Computed values

## Nb (space group Im-3m)
r2SCAN with spin–orbit coupling results
remark: not checked against measurements; the phonons aren't converged
resistivity–mean free path product, constant-λ approximation: 3.96 ×10⁻¹⁶ Ω m²

## InGaZnO4 in the amorphous state, O atom (bonded to 2 In, 1 Ga and 1 Zn; 3.14 Å from the defect) at an O vacancy holding two H (charge +2; as one H on metal and a hydroxyl; the missing O was bonded to 2 In and 1 Zn; nearest metals In at 2.0 Å, In at 2.3 Å, Zn at 2.7 Å, Ga at 3.4 Å and Ga at 3.6 Å)
DFT-r2SCAN results
remark: not checked against measurements; a learned potential made the glass; the structure isn't a minimum in HSE06; without the cell's charged background, about 0.2 eV higher per unit of positive charge; with the core hole its sign may differ
initial-state O 1s binding energy relative to the average for oxygen in the defect-free film: 0.07 eV
defect-induced initial-state shift in the O 1s binding energy of the same atom: 0.13 eV

## Si3N4 in the amorphous state, reaction Si-N + H2S → Si-SH + H-N of one molecule with one Si-N bond, averaged over 3 representative bonds
r2SCAN+rVV10 results
remark: barely checked against measurements; a learned potential made the glass; probably about 0.2 eV too low, to judge by coupled cluster on molecules; many such bonds gave no path; at some sites the attacked bond doesn't fully break; at some sites the search may have missed a lower form; at some sites a higher saddle may lie on the way; at some sites it includes the molecule's move from another atom, where it may react more easily
barrier height from the molecule's lowest-energy configuration adjacent to the bond: 0.89 eV

## H atom in an interstitial position near the boundary between monoclinic HfO2(001) and amorphous SiO2, 4.7 Å deep in monoclinic HfO2 as measured from interface 1, binding 1 O when charged +1 and 3 Hf when charged -1
DFT-HSE06 results
remark: one site in one model; a metastable level; the H stays a proton, with its electrons on the stack's own atoms; this method missed its lab check
0/-1 trap level above the valence band edge of amorphous SiO2: 3.30 eV
energy from the 0/-1 transition level up to the amorphous SiO2 CBM: 4.17 eV

## amorphous In-Zn-O with In:Zn = 1:3, Zn atom (bonded to 4 O; 2.35 Å from the defect) at interstitial H (charge -1; as a hydroxyl; nearest metals Zn at 2.3 Å, Zn at 2.3 Å, Zn at 2.4 Å, Zn at 2.5 Å and Zn at 2.7 Å)
DFT-r2SCAN results
remark: not checked against measurements; a learned potential made the glass; it may ionize in a larger cell; metals trap two of the electrons, and in HSE06 such forms are almost never as stable as charge +1; includes a lasting rearrangement of the glass; without the cell's charged background, about 0.2 eV higher per unit of positive charge; with the core hole its sign may differ
initial-state Zn 1s binding energy relative to the average for zinc in the defect-free film: -0.10 eV
defect-induced initial-state shift in the Zn 1s binding energy of the same atom: -0.01 eV

## a-SiO2 (4.1 OH/nm²), reaction O-[C3H9Si]* + WCl5 → O-WCl4* + [C3H9Si]Cl at a full inhibitor layer of (dimethylamino)trimethylsilane (bound by SiMe3(NMe2) + H* → SiC3H9* + C2H7N; 2.8 per nm²), less one molecule per cell,, 1.45 nm² periodic slab model
r2SCAN+rVV10 results
remark: an unconfirmed saddle; one patch of a glass that a learned potential made; the slab has a lower form
reacting Si-Cl distance at the transition state: 3.75 Å
reacting W-O distance at the transition state: 1.99 Å
reacting Si-O distance at the transition state: 2.76 Å
reacting W-Cl distance at the transition state: 2.37 Å

## HCOOH/cubic TaN(100) adsorption system (bare surface, distorted), not dissociated, surface concentration 0.65E14 cm-2
r2SCAN+rVV10 results
remark: this method missed its lab check; the thin slab distorts; the surface is metastable, as it has a lower form; at best metastable, as a reacted form is lower in r2SCAN+rVV10
E_ad (negative values indicate attraction to the surface): -1.87 eV

## OH/H-terminated Si(100)-(2×1) (one of each per dimer, all OH on the same side of the dimer row), Zr atom (in C11H24N3Zr; bonded to 3 N and 5 C, and to O of the surface) of reacted ZrCp(NMe2)3 (turned into C11H24N3Zr (with H from the slab, on O)), 0.85 nm⁻² coverage
HSE06 ΔSCF on r2SCAN+rVV10 geometries results
remark: not checked against measurements; other products may be lower; less sure, as electrons probably drifted into a level that the hole pulls down; less sure for a transition metal in a compound
core-level Zr 3d5/2 binding-energy shift (relative to Zr bonded to 3 N and 5 C in gaseous ZrCp(NMe2)3): -0.02 eV

## beryllium-doped tetragonal ZrO2 (space group P42/nmc) with Be on 3.12% of its cation sites and compensating vacancies on 1.56% of its O sites, epitaxially strained to the (111) plane of the polar phase at +2% biaxial strain, in its own lowest-energy orientation, single Zr31BeO63 SQS
r2SCAN+rVV10 results
remark: not checked against measurements; the tetragonal cell is distorted, and is tetragonal only on average
pseudocubic lattice parameter, shortest axis: 5.110 Å
b_pc (a_pc ≤ b_pc ≤ c_pc): 5.112 Å
longest edge of the pseudocubic cell: 5.234 Å

## gaseous ReCl2, name: rhenium dichloride
CCSD(T)//ωB97X-D3(BJ) results
remark: not checked against measurements
vertical IP: 9.43 eV
ionization energy (adiabatic): 8.98 eV
vertical electron affinity: 2.22 eV
EA (adiabatic): 2.24 eV
vertical detachment energy of the anion: 2.27 eV

## α-Al2O3 (space group R-3c, no. 167), Cu at an interstitial site, charge +3, spin 1, about S6 symmetry, nucleus: Al with 6 O at 1.80 to 2.11 Å, 2.85 Å from the atom with the most spin, mean of 6 alike
DFT-HSE06 results
remark: the isotropic part lacks core polarization
principal ²⁷Al hyperfine coupling of smallest magnitude: -0.98 MHz
intermediate-magnitude principal value of the ²⁷Al hyperfine tensor: -2.51 MHz
largest-magnitude principal value of the ²⁷Al hyperfine tensor: -2.78 MHz

## ligand substitution reaction [Fe(NH3)(H2O)5]³⁺ + NH3 → [Fe(NH3)2(H2O)4]³⁺ + H2O in water
ωB97M-V/C-PCM//B3LYP-D4 with no outer waters results
remark: the same calculation in ωB97M-V/SMD missed its lab check
log₁₀ K_bind (25 °C): 6.7

## cubic Au (space group Fm-3m, no. 225), Pt solute–vacancy exchange jump into a neighboring Au site, jump vector (0, 0.5, 0.5) in fractional coordinates, jump length 2.92 Å
DFT-PBEsol results
remark: not checked against measurements
energy barrier E_b: 1.18 eV

## MoSi2–F–MoSi2 sandwich with C11b-structure (110) leads and 2.8 interlayer atoms per nm², stacking from bottom to top, close-packed rows parallel
LDA + Landauer transport results
remark: the same calculation in r2SCAN missed its lab check on sharp joins of pure metals; an idealized interface; sensitive to the cell, as the crystal has few channels; its magnetic state is unsure
resistance-area product: 17.5 fΩ m²
average electron reflection coefficient: 68.0 %
Landauer conductance per unit cross-sectional area: 0.03886 ×10¹⁵ S/m²

## gas-phase reaction Hf(MeCp)2(CH3)2 + HOSiH2OSiH2OH → Hf(OSiH2OSiH2OH)(MeCp)2(CH3) + CH4, second reactant: a molecular model of a pair of neighbouring silanols; surface modeled: silica
ωB97M-V//ωB97X-D3(BJ) results
remark: not checked against measurements
molar reaction enthalpy Δ_rH at T = 298 K: -209.9 kJ/mol
Δ_rG(100 °C, 1 bar): -187.2 kJ/mol
Δ_rG(200 °C, 1 bar): -179.8 kJ/mol
Δ_rG(300 °C, 1 bar): -172.1 kJ/mol
Δ_rG(400 °C, 1 bar): -164.0 kJ/mol

## conversion of surface-bound Al(CH3)3Cl and RuCl3 into surface-bound Al(CH3)2Cl and Ru(CH3)Cl3 on Ru(0001)
harmonic transition-state theory on rev-vdW-DF2 results
remark: this method missed its lab check on barriers; the barrier may be far too high, as the path may not begin at the reactant's lowest pose; the path may not begin at the reactant's pose; only an estimate, as no saddle converged
log10 of the backward rate constant in site⁻¹ s⁻¹ at 300 °C and unit coverages: 2.1

## Pd2Si (space group P-62m), N trapped at a vacancy of Si, the lowest of the inequivalent Si sites, N next to 1 Si and 3 Pd, host Si displaced off the lattice sites
DFT-r2SCAN results
QTAIM atomic charge q(N): -1.29 e
N Bader volume: 11.0 Å³

## gas-phase dissociation MgCp(SMe)⁻ → MgCp⁻ + SMe
ωB97M-V//ωB97X-D3(BJ) results
remark: not checked against measurements
energy change on dissociation at 0 K: 2.46 eV

## barium-doped tetragonal HfO2 (space group P42/nmc) with Ba on 3.12% of its cation sites and compensating vacancies on 1.56% of its O sites, epitaxially strained to the (001) plane of the polar phase at +1% biaxial strain, in its own lowest-energy orientation, single Hf31BaO63 SQS
r2SCAN+rVV10 results
remark: not checked against measurements; the tetragonal cell is distorted, and is tetragonal only on average
pseudocubic lattice parameter, shortest axis: 5.069 Å
b_pc (a_pc ≤ b_pc ≤ c_pc): 5.074 Å
longest edge of the pseudocubic cell: 5.305 Å

## gaseous MoCp(OH), name: (cyclopentadienyl)(hydroxo)molybdenum
ωB97M-V//ωB97X-D3(BJ) results
Mo 4d weight in the hole orbital created by vertical ionization: 84 %
C 2p weight in the hole orbital created by vertical ionization: 15 %
root-mean-square radius of the orbital emptied on vertical ionisation: 1.4 Å

## gaseous Re(NH2), name: amidorhenium
binary-encounter-Bethe (BEB) theory on Hartree-Fock orbitals with an ωB97M-V threshold results
remark: not checked against measurements; Hartree-Fock's electronic state may differ from DFT's
peak total electron-impact ionisation cross-section: 8.32 Å²
electron energy at the peak of the ionisation cross section: 66 eV

## substitutional Cu at a site 2.2 Å below the Rh(111) surface
r2SCAN+rVV10 on rescaled rev-vdW-DF2 geometries results
remark: the same calculation in rev-vdW-DF2 missed its lab check on pure metals; the slab may have a lower magnetic state
substitution energy E_sub (Cu on the Rh site, elemental solid reference states): 0.24 eV
segregation energy relative to the equivalent site 4.3 Å below the surface (negative if this site is favored): -0.28 eV

## bare W(110), reaction [C2H3O2]* + Mo(C6H6)2 → [C2H3O2]Mo(C6H6)* + C6H6 at a full inhibitor layer of acetic acid (bound by AcOH → C2H3O2* + ½ H2; 7.4 per nm²), less one molecule per cell,, 1.48 nm² cell, gas at 10 Pa
transition-state theory on rev-vdW-DF2//r2SCAN+rVV10 results
remark: not checked against measurements; a lower path may exist; a structure isn't fully relaxed; from a constrained structure, not a true saddle; the top may be a constrained point on the way into the layer; the true top may be higher; with estimated vibrations
log10 of the net rate per site in s⁻¹ at 150 °C, for this reaction in the absence of competing ones: -33.3
log10 of the net rate per site in s⁻¹ at 250 °C, for this reaction in the absence of competing ones: -27.1
log10 of the net rate per site in s⁻¹ at 350 °C, for this reaction in the absence of competing ones: -22.8

## Pca2₁ ZrO2 with 6.25% Gd on cation sites, compensated by vacancies on 1.56% of O sites, ε = +3% (biaxial), (001) film, Zr30Gd2O63 SQS supercell, uniform P reversal along the tetragonal-mediated path
HSE06 on r2SCAN+rVV10 geometries results
remark: the tetragonal structure is no minimum here, so the path may pass by others; 4f levels left out
calculated E_g (at the transition state): 5.02 eV